Simulation summary

compound	symmetry	system	theory	oxygen Bader net charge at a total defect charge of 0 [e]	oxygen Bader net charge at a total defect charge of -2 [e]
4H-silicon carbide	P6<sub>3</sub>mc, no. 186	O interstitial (O<sub>i</sub>)	DFT-r2SCAN	-1.48	-1.79